Simulation summary

1. AlMn (Imma), ferromagnetic: PBEsol enthalpy of formation -0.21 eV per atom [experiment: AlMn (phase not stated): formation enthalpy = -43.4 kJ/mol]
2. NiPtTi<sub>2</sub>Si<sub>2</sub> (R3m): RPA@r2SCAN enthalpy of formation -0.79 eV per atom